r²SCAN run on amorphous InGaZnO4 (cooled at 3 K/ps), Ga atom (neighbours O at 1.91, 1.92, 2.01 and 2.03 Å; H at 1.61 Å; nearest metal Ga at 2.93 Å; 1.61 Å from the defect) at an O vacancy holding two H (charge +2; as one H on metal and a hydroxyl; the missing O was bonded to 3 Ga; nearest metals Ga at 1.6 Å, Ga at 2.1 Å, Ga at 2.7 Å, Ga at 2.9 Å and In at 3.4 Å) (remark: such values missed their lab check; a learned potential made the glass; includes a lasting rearrangement of the glass) finished: ⁷¹Ga C_Q = -24.2 MHz, EFG tensor asymmetry = 0.51